When Zr on the Si site in orthorhombic Si2 Ti1 (No. 70) (a < b < c) is calculated with PBEsol (remark: not checked against measurements), the formation energy relative to that of Zr's most stable site (extreme Ti-rich limit, where a native defect costs no energy) is 0.21 eV, the formation energy relative to that of Zr's most stable site (extreme Si-rich limit, where a native defect costs no energy) is 5.50 eV and the formation energy relative to that of Zr's most stable site (chemical potentials midway between their two extremes) is 2.85 eV.
We ran r2SCAN on Zr on Mo's site in MoSi2 (I4/mmm) (remark: not checked against measurements) and found that its formation energy relative to that of Zr's most stable site (extreme Mo-rich limit, where a native defect costs no energy) is 2.91 eV, its formation energy relative to that of Zr's most stable site (extreme Si-rich limit, where a native defect costs no energy) is 0.00 eV and its formation energy relative to that of Zr's most stable site (chemical potentials midway between their two extremes) is 0.00 eV.
When Zr substituting for Al in an off-center position in tetragonal Al2 Cu1 (No. 140) is calculated with r2SCAN (remark: not checked against measurements; a host atom left its site as it relaxed), the formation energy relative to that of Zr's most stable site (extreme Cu-rich limit, where a native defect costs no energy) is 0.00 eV, the formation energy relative to that of Zr's most stable site (extreme Al-rich limit, where a native defect costs no energy) is 0.00 eV and the formation energy relative to that of Zr's most stable site (chemical potentials midway between their two extremes) is 0.00 eV.